DFT results

According to PET-OMat-S (machine-learned potential), Bi substituting for Sn in In2SnTeO8 in Cmmm (1 in 4) has a substitution energy of 2.27 eV.
According to PBEsol, Ga substituting for Zn in Co3ZnC in R-3m (1 in 7) has a substitution energy of -0.64 eV.
At the PET-OMAD-S (machine-learned potential) level, a Sn dopant on a Bi site (4-fold site) in LaPdBi<sub>2</sub> in C2/m (substituted fraction x = 1/16) shows a substitution energy of -0.21 eV.
At the optPBE-vdW level, a Tl dopant on an Al site (12-fold site) in ScMn<sub>4</sub>Al<sub>8</sub> in C2/m (substituted fraction x = 1/16) shows a substitution energy of 2.49 eV.